Simulation summary

crystal, space group, case, functional, remark, result, experiment
MnW17S36, #38, -, r²SCAN+rVV10, the magnetic order is undecided, largest atom-resolved magnetic moment 1.75 μ_B; μ_0M_s 0.01 T, -
Cu6Sn5, C2/c, -, r²SCAN+rVV10, -, enthalpy of formation -0.01 eV per atom, "formation enthalpy = -77.4 kJ/mol, or -0.07293 eV/atom (η', 298 K)"
Sr8Bi3SbTe2, #1, -, r²SCAN+rVV10, -, atomic volume 36.0 Å³ per atom, -
Be3GePN5, P-4, -, DFT-r2SCAN, -, incompressibility 225 GPa, -
W2Pt2C, #194, (0001) slab, DFT-r2SCAN, -, work function 4.98 eV, -
LiLu15Ti7WO40, #1, -, r²SCANh, -, atomic volume 13.9 Å³ per atom, -
TlYO2, R-3m, (0001) surface, r²SCAN+rVV10, may be polar, surface energy 1.09 J/m2, -
TiMo2Al, F-43m, -, DFT-r2SCAN, -, atomic volume 15.5 Å³ per atom, -
Ti3Cu2CdGa6, #123, slab: large, RPBE, -, RPBE-calculated hydrogen adsorption energy ΔE_H* -0.38 eV, -
Sr2InPaO6, #14, -, DFT-r2SCAN, -, enthalpy of formation -3.14 eV per atom, -
CsSc13In12Hf5Se36, #10, -, r²SCAN+rVV10, -, incompressibility 30 GPa, -
Ni3Ga2Ge, #187, "(0001) slab, alternative slab cut, spin polarization off", DFT-r2SCAN, -, surface energy 1.59 J/m2, -
CsLi2NdAs2, P-3m1, -, G0W0 from r²SCAN, 4f levels left out, calculated QP gap at the G0W0 level 1.67 eV, -
AlNb2N3, #194, (10-11) slab, DFT-r2SCAN, -, surface energy 2.73 J/m2, -
V3Ni13Cu2, Cmmm, (151) surface, DFT-r2SCAN, -, surface energy 2.56 J/m2, -
PtCO3, #11, -, HSE06+D3, -, atomic volume 12.1 Å³ per atom, -